First-principles data

With r2SCAN meta-GGA, we obtain for KNaCdSnS<sub>4</sub> [I-4] (remark: doubtful: the cell and its end members may not have kept one structure) a ΔE<sub>mix</sub> vs. I-4 K<sub>2</sub>CdSnS<sub>4</sub> and I-4 Na<sub>2</sub>CdSnS<sub>4</sub> of -16.59 meV atom⁻¹.